vdW-DF-C09 run on ordered Hf₀.₅Ti₀.₅Si₂ (0 1 0) surface (Amm2), 5.4 Å thick film finished: N(E) within ~0.2 eV of EF = 0.813 states/eV per atom